{"compound": "Ca2Nb2O7", "space_group": "C2/m", "method": "DFT (r2SCAN)", "avg. distance from Nb to its 4 NNs [Å]": 1.873}